With r2SCAN+rVV10, we obtain for the reaction C4H11O3Si* + H2 → Si(nBu)(OH)3 + H* at a full inhibitor layer of butyltrihydroxysilane (bound by Si(nBu)(OH)3 → SiC4H11O3* + ½ H2; 5.6 per nm²) on bare TiN(100) (1.78 nm² cell) (remark: this method missed its lab check on layers' densities and losses) an energy of the adsorbed products relative to the separated reactants of 2.44 eV, a ΔEr for non-interacting reactants going to non-interacting products of 3.18 eV and an E_des of the gaseous product of 0.73 eV.